DFT results

- hexagonal LaNiGa(11-20) slab (space group #194), film thickness 4.3 Å: r²SCAN surface energy per unit area 1.16 J/m²
- tetragonal Cd2OSe(110) slab (space group #122), film thickness 7.9 Å: PBEsol surface energy per unit area 0.50 J/m²
- tetragonal Nb2Mo3(110) slab (space group #123), film thickness 6.7 Å: PET-OMAD-S (machine-learned potential) surface energy per unit area 2.80 J/m²
- double perovskite La2ZnIrO6(010) slab, film thickness 11.5 Å: PBEsol surface energy per unit area 1.33 J/m²
- orthorhombic MoNi5(100) slab (space group #65), film thickness 3.6 Å: EAM (force field) surface energy per unit area 1.88 J/m²
- tetragonal Hf2CuIn(100) slab (space group #139), film thickness 4.4 Å: PET-OMat-S (machine-learned potential) surface energy per unit area 1.39 J/m²
- tetragonal RhCu4Zn5(101) slab (space group #123), film thickness 8.7 Å: r2SCAN+SOC (remark: doubtful: it includes the strain energy of another functional's geometry) surface energy per unit area 1.73 J/m²
- ZrMo4 (space group I4/m), (100) surface, 10.7 Å film: r2SCAN+rVV10 surface energy per unit area 3.00 J/m²
- Ga2Al2NP3 (space group P3m1), (11-20) surface, 7.3 Å film: SCAN+rVV10 (remark: doubtful: it includes the strain energy of another functional's geometry) surface energy per unit area 0.63 J/m²
- TiAu2Cu (space group P4/mmm), (110) surface, 8.4 Å film: LDA (remark: doubtful: it includes the strain energy of another functional's geometry) surface energy per unit area 1.68 J/m²
- tetragonal Ni4Zn(101) slab (space group #87), film thickness 8.9 Å: optPBE-vdW (remark: doubtful: it includes the strain energy of another functional's geometry) surface energy per unit area 2.27 J/m²
- monoclinic La6Co2N(010) slab (space group #12), film thickness 5.7 Å: HSE06 (remark: doubtful: it includes the strain energy of another functional's geometry) surface energy per unit area 0.66 J/m²
- SrPo (space group Fm-3m), (001) surface, 10.1 Å film: LDA (remark: doubtful: it includes the strain energy of another functional's geometry) surface energy per unit area 0.40 J/m²
- hexagonal CrPdAs(10-10) slab (space group #189), film thickness 11.2 Å: r²SCAN surface energy per unit area 1.01 J/m²
- stannite-type Cu2HgGeTe4(100) slab, film thickness 12.3 Å: PBEsol surface energy per unit area 0.51 J/m²
- tetragonal Sc2RhPd(110) slab (space group #123), film thickness 11.3 Å: r²SCAN surface energy per unit area 1.44 J/m²